Relaxed structures from a DFT study of an ordered monolayer of the silanetriol C18H40O3Si (O-H* + R-Si(OH)3 → O-Si(OH)2R* + H2O, R = octadecyl) on hydroxylated wurtzite ZnO(0001), with 5.6 bridging OH per nm²; 3.7 molecules per nm², 2 per cell

They can include metastable forms, forms that only their symmetry keeps from distorting, and reference structures, such as a clean host or a free molecule. Many lattices were held, and may come from another functional. Learned potentials proposed many of the starting structures, and made any amorphous part.

A slab (36 C, 82 H, 31 O, 2 Si and 24 Zn atoms), relaxed in rev-vdW-DF2 with the first 27 atoms held:
175
Lattice="-5.587 6.4513 0 -5.587 -3.2257 0 0 0 60" pbc="T T F"
H -4.724 -1.65 1
H -4.724 1.576 1
H -4.724 4.802 1
O -4.727 -1.648 1.964
O -7.502 -0.028 1.997
O -1.915 -0.028 1.997
O -4.727 1.577 1.964
O -7.502 3.197 1.997
O -4.727 4.803 1.964
Zn -6.699 -1.641 2.592
Zn -3.689 -0.035 2.626
Zn -6.699 1.585 2.592
Zn -9.275 3.19 2.626
Zn -3.689 3.19 2.626
Zn -6.699 4.81 2.592
O -6.568 -1.639 4.586
O -3.836 -0.047 4.559
O -6.568 1.587 4.586
O -9.422 3.179 4.559
O -3.836 3.179 4.559
O -6.568 4.812 4.586
Zn -7.536 -0.026 5.166
Zn -1.949 -0.026 5.166
Zn -7.536 3.2 5.166
Zn -4.723 -1.661 5.272
Zn -4.723 1.565 5.272
Zn -4.723 4.791 5.272
O -7.554 -0.039 7.162
O -1.943 -0.029 7.168
O -4.733 1.551 7.236
O -7.576 3.18 7.183
O -4.766 4.809 7.248
O -4.704 -1.631 7.26
Zn -6.606 -1.643 7.839
Zn -6.621 1.574 7.841
Zn -9.407 3.18 7.945
Zn -3.814 3.185 7.865
Zn -6.657 4.795 7.88
Zn -3.754 -0.019 7.952
O -6.578 -1.619 9.818
O -6.607 1.545 9.817
O -3.841 3.177 9.835
O -6.715 4.759 9.862
O -3.679 0.019 9.954
O -9.487 3.163 9.969
Zn -4.723 -1.57 10.494
Zn -7.551 -0.053 10.454
Zn -4.838 4.728 10.505
Zn -4.761 1.573 10.56
Zn -7.591 3.13 10.574
Zn -1.822 0.004 10.692
O -4.982 -0.981 12.423
O -0.869 0.041 12.416
O -5.324 4.233 12.442
O -7.954 0.009 12.453
O -4.911 1.67 12.542
O -7.505 2.632 12.476
H -7.962 1.007 12.636
H -5.854 5.111 12.611
H -4.971 0.012 12.651
H -3.25 2.832 12.665
Si -5.979 2.803 13.093
Si -5.556 -2.233 13.41
H -9.039 3.186 13.368
O -9.818 3.405 13.941
H -2.825 0.755 14.534
H -6.771 -0.571 14.731
C -6.448 -1.61 14.916
H -8.014 1.882 14.861
C -6.13 3.005 14.947
H -6.355 4.083 15.077
C -2.079 0.784 15.351
H -1.782 -0.268 15.529
H -5.16 2.851 15.451
C -7.258 2.176 15.609
H -5.711 -1.571 15.739
H -6.84 1.234 16.004
H -4.687 0.541 16.259
H -9.939 2.096 16.315
H -8.28 3.922 16.35
H -2.986 2.415 16.426
C -2.719 1.356 16.615
C -7.995 2.92 16.727
C -3.959 0.605 17.09
C -9.264 2.199 17.186
H -3.686 -0.44 17.336
H -1.966 1.376 17.428
H -9.012 1.17 17.51
H -7.316 3.086 17.584
H -6.418 5.479 17.857
H -4.61 -2.487 18.022
H -6.596 0.445 18
H -4.893 2.309 18.031
C -4.616 1.27 18.3
C -9.996 2.917 18.322
C -5.727 5.477 18.723
C -5.856 0.541 18.816
H -5.539 4.41 18.958
H -5.58 -0.494 19.097
H -3.874 1.356 19.117
H -9.332 2.977 19.206
H -2.839 -0.974 19.498
H -8.52 0.532 19.609
H -1.021 0.754 19.684
H -6.728 2.289 19.746
C -0.82 -0.309 19.922
C -6.514 1.235 20.009
C -2.127 -0.983 20.346
C -7.809 0.558 20.457
H -7.519 4.4 20.566
H -7.599 -0.501 20.708
H -5.706 6.152 20.779
H -5.802 1.273 20.856
H -4.798 -1.013 21.168
H -4.908 3.821 21.197
H -2.99 0.735 21.34
H -8.659 2.303 21.413
C -2.782 -0.33 21.566
C -8.477 1.236 21.652
C -4.078 -1.01 22.008
C -4.21 3.806 22.057
H -3.874 -2.075 22.233
H -4.031 2.735 22.279
H -2.063 -0.323 22.408
H -7.784 1.235 22.515
H -6.745 -1.022 22.813
H -6.892 3.809 22.823
H -4.927 0.714 23.005
H -5.064 5.534 23.04
C -4.729 -0.353 23.228
C -4.876 4.465 23.264
C -6.033 -1.025 23.66
C -6.187 3.797 23.676
H -5.836 -2.093 23.883
H -5.996 2.727 23.893
H -4.014 -0.356 24.073
H -4.174 4.456 24.121
H -3.115 2.19 24.447
H -8.857 3.763 24.477
H -6.883 0.699 24.653
H -7.046 5.515 24.668
C -6.687 -0.368 24.875
C -6.844 4.449 24.891
C -2.407 2.185 25.298
C -8.143 3.77 25.324
H -2.213 1.118 25.522
H -7.938 2.706 25.552
H -5.977 -0.374 25.724
H -6.13 4.449 25.738
H -5.215 -2.739 26.15
H -5.078 2.165 26.091
H -3.426 -0.958 26.295
H -8.854 0.684 26.279
C -3.066 2.845 26.51
C -8.797 4.433 26.536
C -4.368 2.172 26.941
C -10.084 3.748 26.992
H -4.17 1.109 27.179
H -9.864 2.693 27.247
H -7.943 -0.377 27.359
H -8.076 4.455 27.375
H -7.055 2.146 27.737
H -1.587 0.467 27.813
H -5.371 -0.967 27.93
H -5.225 3.903 27.905
C -5.029 2.842 28.146
C -5.157 -2.02 28.19
C -0.859 0.518 28.638
C -6.332 2.166 28.569
H -6.156 1.122 28.877
H -4.438 -1.985 29.031
H -4.317 2.85 28.993
H -6.25 5.935 28.968
H -6.808 2.688 29.414
H -1.337 1.052 29.475

A slab (36 C, 82 H, 31 O, 2 Si and 24 Zn atoms), relaxed in rev-vdW-DF2 with the first 27 atoms held:
175
Lattice="-5.587 6.4513 0 -5.587 -3.2257 0 0 0 60" pbc="T T F"
H -4.724 -1.65 1
H -4.724 1.576 1
H -4.724 4.802 1
O -4.727 -1.648 1.964
O -7.502 -0.028 1.997
O -1.915 -0.028 1.997
O -4.727 1.577 1.964
O -7.502 3.197 1.997
O -4.727 4.803 1.964
Zn -6.699 -1.641 2.592
Zn -3.689 -0.035 2.626
Zn -6.699 1.585 2.592
Zn -9.275 3.19 2.626
Zn -3.689 3.19 2.626
Zn -6.699 4.81 2.592
O -6.568 -1.639 4.586
O -3.836 -0.047 4.559
O -6.568 1.587 4.586
O -9.422 3.179 4.559
O -3.836 3.179 4.559
O -6.568 4.812 4.586
Zn -7.536 -0.026 5.166
Zn -1.949 -0.026 5.166
Zn -7.536 3.2 5.166
Zn -4.723 -1.661 5.272
Zn -4.723 1.565 5.272
Zn -4.723 4.791 5.272
O -4.735 -1.672 7.247
O -1.986 -0.06 7.184
O -7.548 -0.028 7.161
O -4.737 1.564 7.235
O -7.533 3.19 7.186
O -4.728 4.821 7.245
Zn -6.636 -1.655 7.81
Zn -3.83 -0.048 7.923
Zn -6.616 1.572 7.878
Zn -3.805 3.185 7.889
Zn -6.606 4.797 7.869
Zn -9.358 3.19 7.952
O -6.676 -1.675 9.784
O -3.834 3.183 9.847
O -3.865 -0.076 9.933
O -6.588 1.541 9.855
O -6.578 4.814 9.882
O -9.323 3.207 9.951
Zn -1.982 -0.061 10.383
Zn -7.562 -0.028 10.505
Zn -4.705 4.823 10.546
Zn -4.833 -1.69 10.583
Zn -4.756 1.572 10.62
Zn -7.463 3.171 10.642
O -5.514 -1.945 12.38
O -7.57 -0.413 12.459
O -6.912 3.079 12.486
O -4.654 4.495 12.506
H -6.804 -1.092 12.572
O -4.5 1.841 12.553
H -2.877 2.393 12.655
H -3.724 0.304 13.004
O -3.286 -0.593 13.062
H -9.838 2.026 13.076
Si -5.411 3.097 13.124
H -8.177 3.216 13.291
Si -4.383 -1.766 13.556
O -9.126 3.264 13.702
H -1.558 0.953 14.708
H -7.267 2 14.927
H -5.561 -0.275 15.049
C -5.465 3.261 14.979
C -5.225 -1.325 15.157
H -5.701 4.327 15.162
H -4.462 3.101 15.415
C -6.434 -2.192 15.551
C -6.536 2.378 15.663
H -0.516 -0.003 15.759
H -4.478 -1.321 15.971
H -6.055 1.483 16.091
H -3.543 0.85 16.297
H -9.24 2.255 16.381
H -7.618 4.104 16.37
H -7.413 -0.57 16.576
C -1.573 1.596 16.777
C -7.305 3.116 16.761
C -2.85 0.851 17.16
C -8.545 2.364 17.236
H -2.614 -0.213 17.364
H -8.265 1.336 17.539
H -6.466 -1.617 17.639
H -6.631 3.322 17.616
H -5.676 5.599 17.948
H -5.528 0.695 17.96
H -9.474 4.103 18.128
H -3.798 2.521 18.15
C -3.548 1.466 18.376
C -9.259 3.051 18.399
C -4.819 0.735 18.808
C -4.974 5.587 18.803
H -4.575 -0.319 19.046
H -4.77 4.517 19.011
H -2.839 1.499 19.227
H -8.58 3.097 19.273
H -7.511 0.694 19.549
H -2.069 -0.892 19.562
H -5.842 -2.39 19.821
H -5.723 2.443 19.778
C -5.511 1.381 20.009
C -5.646 6.215 20.022
C -6.813 0.687 20.409
C -6.952 5.528 20.415
H -6.609 -0.381 20.622
H -6.756 4.454 20.604
H -4.818 1.392 20.873
H -10.533 2.967 20.881
H -3.919 3.895 21.141
H -4.037 -0.981 21.193
H -7.69 2.391 21.413
H -2.232 0.764 21.453
C -2.03 -0.308 21.645
C -7.497 1.32 21.62
C -3.33 -1.002 22.045
C -8.811 0.638 22.003
H -3.034 2.789 22.196
H -8.713 4.378 22.239
H -1.322 -0.332 22.497
H -6.806 1.3 22.486
H -6.005 -1.048 22.812
H -5.91 3.828 22.762
H -9.681 2.331 23.031
H -4.193 0.69 23.077
C -3.898 4.484 23.226
C -3.996 -0.383 23.272
C -5.208 3.799 23.618
C -5.303 -1.069 23.668
H -5.014 2.725 23.812
H -5.105 -2.14 23.869
H -3.293 -0.409 24.126
H -8.786 1.231 24.084
H -2.393 2.117 24.439
H -7.886 3.751 24.405
H -6.074 5.494 24.645
H -6.166 0.633 24.684
C -5.874 4.422 24.845
C -5.97 -0.439 24.889
C -7.276 -1.12 25.294
C -7.177 3.737 25.256
H -1.491 1.036 25.506
H -6.978 2.667 25.464
H -5.265 -0.457 25.743
H -5.165 4.403 25.695
H -4.357 2.045 26.086
H -9.848 3.69 26.065
H -2.454 -1.007 26.261
H -8.15 0.588 26.288
C -7.941 -0.477 26.511
C -7.836 4.378 26.478
C -3.649 2.059 26.937
C -9.134 3.697 26.911
H -8.931 2.634 27.146
H -3.436 0.998 27.172
H -7.121 4.374 27.324
H -7.23 -0.475 27.359
H -0.647 0.448 27.72
H -6.331 1.976 27.733
H -4.398 -1.025 27.884
H -4.536 3.775 27.902
C -4.203 -2.087 28.122
C -4.32 2.717 28.144
C -5.507 -2.761 28.548
C -5.611 2.015 28.567
H -5.412 0.976 28.878
H -5.333 5.87 28.853
H -3.608 2.737 28.99
H -9.075 4.368 28.966
H -5.978 -2.239 29.397
H -6.1 2.529 29.409

A slab (36 C, 82 H, 31 O, 2 Si and 24 Zn atoms), relaxed in rev-vdW-DF2 with the first 27 atoms held:
175
Lattice="-5.587 6.4513 0 -5.587 -3.2257 0 0 0 60" pbc="T T F"
H -4.724 -1.65 1
H -4.724 1.576 1
H -4.724 4.802 1
O -4.727 -1.648 1.964
O -7.502 -0.028 1.997
O -1.915 -0.028 1.997
O -4.727 1.577 1.964
O -7.502 3.197 1.997
O -4.727 4.803 1.964
Zn -6.699 -1.641 2.592
Zn -3.689 -0.035 2.626
Zn -6.699 1.585 2.592
Zn -9.275 3.19 2.626
Zn -3.689 3.19 2.626
Zn -6.699 4.81 2.592
O -6.568 -1.639 4.586
O -3.836 -0.047 4.559
O -6.568 1.587 4.586
O -9.422 3.179 4.559
O -3.836 3.179 4.559
O -6.568 4.812 4.586
Zn -7.536 -0.026 5.166
Zn -1.949 -0.026 5.166
Zn -7.536 3.2 5.166
Zn -4.723 -1.661 5.272
Zn -4.723 1.565 5.272
Zn -4.723 4.791 5.272
O -7.574 -0.044 7.178
O -1.944 -0.036 7.162
O -7.584 3.172 7.165
O -4.736 4.822 7.236
O -4.705 -1.647 7.257
O -4.72 1.567 7.255
Zn -6.604 -1.649 7.831
Zn -6.627 1.576 7.816
Zn -6.629 4.777 7.824
Zn -3.759 -0.041 7.93
Zn -3.83 3.215 7.924
Zn -9.395 3.182 7.992
O -6.591 -1.629 9.809
O -6.6 1.544 9.797
O -6.662 4.706 9.77
O -3.689 -0.02 9.945
O -3.9 3.267 9.931
O -9.425 3.179 10.001
Zn -7.577 -0.04 10.386
Zn -4.739 1.566 10.439
Zn -4.744 -1.59 10.58
Zn -1.81 -0.074 10.567
Zn -7.531 3.138 10.583
Zn -4.914 4.856 10.709
O -6.115 6.051 12.058
O -7.62 -0.092 12.405
O -5.084 -1.218 12.529
O -4.964 1.338 12.472
O -7.169 3.012 12.497
H -5.051 0.33 12.665
H -6.949 -0.697 12.798
H -2.949 3.119 12.804
O -4.545 3.74 12.861
Si -5.389 -2.688 13.199
Si -5.77 2.627 13.207
H -8.672 3.082 13.212
H -4.428 4.639 13.315
O -9.582 2.95 13.639
H -2.827 0.208 14.192
H -7.94 1.515 14.646
C -0.786 0.722 14.79
H -6.574 -1.424 14.937
H -7.526 5.318 14.906
C -2.102 -0.042 14.991
C -5.996 2.429 15.045
H -6.161 3.462 15.412
C -7.199 1.556 15.459
H -5.06 2.097 15.528
H -5.677 -2.765 15.611
H -6.865 0.515 15.621
H -4.737 -0.244 15.889
H -4.297 4.683 16.113
C -2.698 0.302 16.359
H -2.854 1.4 16.401
H -8.124 3.146 16.571
C -4.009 -0.394 16.708
C -7.911 2.068 16.711
H -3.847 -1.488 16.771
C -9.225 1.348 16.996
H -1.948 0.084 17.145
H -3.456 3.486 17.113
H -6.641 -0.48 17.63
H -7.24 1.999 17.588
H -6.354 4.516 17.655
H -4.778 1.212 17.93
C -4.598 0.122 18.023
H -10.115 2.968 18.109
C -9.941 1.882 18.235
C -5.896 -0.563 18.444
C -5.683 4.418 18.53
H -5.716 -1.648 18.574
H -5.512 3.33 18.659
H -3.846 0.013 18.829
H -9.276 1.785 19.115
H -8.384 4.339 19.238
H -2.941 2.656 19.282
H -0.986 -0.396 19.621
H -6.65 1.099 19.604
C -6.493 0.009 19.729
C -6.383 4.974 19.769
C -7.814 -0.646 20.125
C -7.7 4.277 20.106
H -2.065 1.495 20.282
H -7.513 3.196 20.266
H -5.764 -0.094 20.556
H -5.701 4.905 20.638
H -4.801 -2.264 20.866
H -4.886 2.591 20.899
H -3.006 -0.515 21.163
H -8.605 1.041 21.22
C -2.799 -1.589 21.34
C -2.86 3.182 21.377
C -4.101 -2.291 21.723
C -4.187 2.528 21.756
H -4.025 1.446 21.931
H -9.484 3.087 21.912
H -7.74 -0.124 22.226
H -7.686 4.83 22.198
H -1.194 0.875 22.503
H -6.86 2.523 22.522
H -4.974 -0.605 22.758
H -5.014 4.226 22.81
C -4.772 -1.677 22.952
C -4.84 3.147 22.991
C -6.075 -2.366 23.356
C -6.159 2.481 23.378
H -5.981 1.404 23.569
H -5.876 6.241 23.562
H -4.066 -1.699 23.804
H -4.137 3.095 23.844
H -3.166 0.83 24.148
H -8.829 2.442 24.172
H -6.933 -0.659 24.371
H -7.01 4.182 24.407
C -6.737 -1.73 24.579
C -6.815 3.11 24.607
C -2.455 0.819 24.997
C -8.119 2.43 25.022
H -2.26 -0.25 25.213
H -7.921 1.361 25.233
H -6.027 -1.745 25.428
H -6.103 3.087 25.455
H -5.123 0.789 25.811
H -5.193 5.596 25.838
H -3.31 2.537 25.993
H -8.985 4.141 26.02
C -3.108 1.472 26.217
C -8.774 3.076 26.243
C -4.407 0.798 26.656
C -10.065 2.389 26.683
H -4.207 -0.265 26.894
H -4.264 4.555 26.922
H -2.391 1.471 27.061
H -8.055 3.081 27.085
H -1.573 -0.896 27.501
H -7.09 0.776 27.477
H -5.352 -2.339 27.647
H -5.256 2.531 27.623
C -5.058 1.471 27.866
C -10.726 3.055 27.891
C -6.359 0.796 28.302
C -6.43 5.586 28.326
H -6.181 -0.248 28.609
H -6.236 4.544 28.633
H -4.34 1.48 28.707
H -10.009 3.075 28.733
H -1.318 -0.35 29.176
H -6.826 1.32 29.151

A slab (6 H, 27 O and 24 Zn atoms), relaxed in rev-vdW-DF2 with the first 27 atoms held:
57
Lattice="-5.587 6.4513 0 -5.587 -3.2257 0 0 0 60" pbc="T T F"
H -4.724 -1.65 1
H -4.724 1.576 1
H -4.724 4.802 1
O -4.727 -1.648 1.964
O -7.502 -0.028 1.997
O -1.915 -0.028 1.997
O -4.727 1.577 1.964
O -7.502 3.197 1.997
O -4.727 4.803 1.964
Zn -6.699 -1.641 2.592
Zn -3.689 -0.035 2.626
Zn -6.699 1.585 2.592
Zn -9.275 3.19 2.626
Zn -3.689 3.19 2.626
Zn -6.699 4.81 2.592
O -6.568 -1.639 4.586
O -3.836 -0.047 4.559
O -6.568 1.587 4.586
O -9.422 3.179 4.559
O -3.836 3.179 4.559
O -6.568 4.812 4.586
Zn -7.536 -0.026 5.166
Zn -1.949 -0.026 5.166
Zn -7.536 3.2 5.166
Zn -4.723 -1.661 5.272
Zn -4.723 1.565 5.272
Zn -4.723 4.791 5.272
O -7.598 -0.06 7.129
O -1.98 -0.036 7.232
O -4.732 1.505 7.227
O -7.519 3.228 7.164
O -4.718 4.849 7.228
O -4.734 -1.64 7.29
Zn -6.643 1.553 7.748
Zn -3.855 3.176 7.844
Zn -6.642 -1.619 7.86
Zn -9.339 3.196 7.95
Zn -6.58 4.818 7.902
Zn -3.8 -0.045 8.034
O -6.694 1.449 9.676
O -4.004 3.126 9.763
O -6.698 -1.531 9.861
O -9.237 3.242 9.939
O -6.501 4.826 9.895
O -3.806 -0.054 10.183
Zn -4.83 -1.738 10.548
Zn -7.763 0.023 10.495
Zn -4.921 1.587 10.547
Zn -7.328 3.137 10.506
Zn -1.827 -0.02 10.551
Zn -4.612 4.856 10.721
O -0.148 0.134 11.872
O -8.758 0.897 12.023
O -6.067 2.477 12.007
H -8.187 1.481 12.562
H -5.571 3.07 12.605
H -5.754 -2.976 12.84
